Calculated properties

At the PET-OMat-S+D3(BJ) (machine-learned potential) level, MgBi2Te4 (R-3m) shows a bulk modulus of 44 GPa.